Within rev-vdW-DF2//r2SCAN+rVV10, the reaction [C5H7O2]* + HfCl4 → Cl* + [C5H7O2]HfCl3* at a full inhibitor layer of acetylacetone (enol) (bound by Hacac → C5H7O2* + ½ H2; 3.4 per nm²), less one molecule per cell, on bare TiN(100) (1.78 nm² cell) (remark: not checked against measurements; in the adsorbed product the ligand only bridges to the surface) is found to have an energy of the adsorbed products relative to the separated reactants of -1.10 eV.